DFT results

Formula  Symmetry  Case  Theory  Remark  Valence band maximum below the vacuum level [eV]  observed
ordered K0.5Na0.5CuTe(11-20) slab  #164  thickness t = 8.8 Å  r2SCAN  -  4.33  -
InAlTe3(010) slab  #14  thickness t = 8.1 Å  HSE12+SOC  -  5.97  -
WMo2Se3Te3  -  sheet  PBEsol  doubtful  4.90  -
low cristobalite (SiO2)  -  (101) face, thickness t = 4.1 Å  PBEsol  -  8.28  SiO2 (amorphous): ionisation energy 9.4 eV
wolframite-type MgMoO4(110) slab  -  thickness t = 7.2 Å  r2SCAN  -  7.74  -
Fr2NaInF6(110) slab  #225  thickness t = 12.7 Å  r2SCAN  -  7.90  -
AsP3  #6  sheet, 1 monolayer  rVV10  doubtful  5.84  -
K4ZnSb2(11-20) slab  #166  thickness t = 14.8 Å  r2SCAN  -  3.09  -
PbSnPo2(11-20) slab  #166  thickness t = 4.6 Å  MS0  -  4.34  -
HfZr2S6  #148  sheet, 1 monolayer  LDA  -  6.58  -
RbSbF3Br(010) slab  #2  thickness t = 6.8 Å  SOGGA  -  5.93  -
Rb2HgO2(110) slab  #139  thickness t = 11.6 Å  r²SCAN+D4  -  3.94  -
In3AsSSe2(100) slab  #31  thickness t = 4.1 Å  HISS  -  6.63  -
La2O3(0001) slab  #167  thickness t = 7.7 Å  HISS+SOC  -  4.43  -
double perovskite MgLa2ZrO6(010) slab  -  thickness t = 11.5 Å  PBEsol  -  5.58  -
Li2BaSrBi2  P-3m1  (11-20) surface, 9.9 Å film  HSE06  -  3.56  -
RbLiBr2  Immm  (100) surface, 8.5 Å film  r²SCAN+D3(BJ)  -  6.21  -
RbZnP(11-20) slab  #194  thickness t = 8.1 Å  HSE06  -  3.85  -
BaPbHgO2Br2  Cm  (010) surface, 10.3 Å film  HSE06  -  5.90  -
ordered In0.5Ga0.5S0.25Se0.75  #6  sheet, 2 ML  mTASK  doubtful  6.03  -
CsNa2F3(010) slab  #71  thickness t = 9.1 Å  PBEsol  -  6.11  -
CdGeO3 perovskite  Pnma  (001) surface, 10.5 Å film  r2SCAN  -  6.85  -
Fr4RbBr5(001) slab  #71  thickness t = 12.8 Å  PBEsol  -  5.40  -
ordered In0.5Al0.5As0.25Sb0.75(010) slab  #1  thickness t = 8.8 Å  r2SCAN  -  5.00  -